First-principles data

| crystal | space group | system | lab value | theory | remark | result |
|---|---|---|---|---|---|---|
| CaMnCr$_4$Se$_8$ | F$\bar{4}$3m, no. 216 | ε_[111] = -0.5%, uniaxial | - | HISS | - | V/N 23.0 Å^3/atom |
| NaLiMgS2 | P3m1 | - | - | ωB97X | - | theoretical E$_g$ (direct) 8.862 eV |
| SiC | Imm2, no. 44 | - | SiC (3C, F-43m): smallest direct gap 6.0 eV (298 K) | DFT-PBEsol | doubtful: the gap is so narrow that the bands may be crossed or inverted | theoretical E$_g$ (direct) 1.482 eV |
| MgBeGe2P4 | I-4 | -2.4% biaxial strain in the (001) plane | - | DFT-r2SCAN | - | theoretical E$_g$ (direct) 1.658 eV |
| Ta$_2$Zr$_2$Ru | I4/mmm, no. 139 | at the lattice parameters of Ta$_2$Nb$_2$Ru | - | DFT-r2SCAN | - | near-Fermi-level density of states (DOS, window half-width ≈ 0.2 eV) 0.915 states/eV per atom |
| Mg2Sc3AlO8 | R-3m | - | - | MACE-MPA-0 (machine-learned potential) | - | C$_{44}$ 72.10 GPa; ν$_H$ 0.285; polycrystalline P-wave velocity 8.685 km/s; shear sound speed (polycrystalline) 4.762 km/s; θ$_D$ from elastic constants 698.1 K |
| K$_2$Li$_2$MgZnTe$_4$ | Cm, no. 8 | - | - | LAK | - | harmonic mean of the directional hole effective masses 0.614 m0 |
| LiCuSc$_2$Se$_4$ | I$\bar{4}$2m, no. 121 | strained +3.6% in shear between [100] and [001] | - | DFT-PBEsol | without LO-TO splitting | top zone-centre optical mode 324 cm^-1 |